When Au3 Mo1 Ni1 (C2/c) is calculated with PET-OMat-S (machine-learned potential), the V/N is 16 Å³ per atom.

When ordered NbAs0.5P0.5 (Cm) (uniaxial [001] strain of -1.5%) is calculated with SevenNet-0 (machine-learned potential), the V/N is 17 Å³ per atom.

When Al6As5Sb (P3m1) is calculated with MACE-MPA-0+D3(BJ) (machine-learned potential) (remark: without LO-TO splitting), the top zone-centre optical mode is 376 cm^-1.

We ran PET-OMat-S (machine-learned potential) on Fe6NiGe (P4/mmm) (remark: doubtful: it relaxed to a cell whose proportions differ from the given one's by over 8%) and found that its enthalpy of formation is 0.0 eV per atom.

When ordered HgSe0.125Te0.875 (Fmm2) is calculated with r2SCAN, the volumetric mass density is 7.688 g/cm^3, the average nearest-neighbor distance ⟨dNN⟩ is 2.799 Å, the cell length a is 9.234 Å and the mean bond length between the Hg site and its 4 nearest neighbours is 2.828 Å.

When 2H-YCuO2 ((0001) in-plane biaxial strain of -3%) is calculated with PBEsol, the conduction-band effective mass is 0.68 mₑ.

We ran PBEsol on Ce1 Ni1 (R-3m) and found that its DOS within ~0.2 eV of EF is 1.805 states/eV per atom, its mean Fermi velocity ⟨vF⟩ is 2.490 10⁵ m/s and its total-energy difference E − E_Cmcm is 423.1 meV atom⁻¹.

When AuCl3 (P21/c) (+1% biaxial strain in the (001) plane) is calculated with rev-vdW-DF2, the calculated minimum vertical band gap is 1.128 eV.

We ran r2SCAN-L on Pd6 Sc1 Sn2 (P-62m) and found that its DOS within ~0.2 eV of EF is 0.290 states/eV per atom.

When Mo1 N2 Ta3 (P-3m1) (ordered, space group P-3m1, 12% unlike pairs) is calculated with GAM (remark: doubtful: it includes the strain energy of another functional's geometry), the energy relative to the P3m1 ordering is 1.141 meV atom⁻¹.

We ran LDA on Cu4 Mo1 Pt5 (P4/mmm) (+2% (001) biaxial strain, out-of-plane dimension fixed) and found that its DOS within ~0.2 eV of EF is 0.822 states/eV per atom.

We ran r2SCAN on BaSrTl4S4 (P2/m) and found that its hole effective mass mh* harmonically averaged over directions is 0.371 mₑ.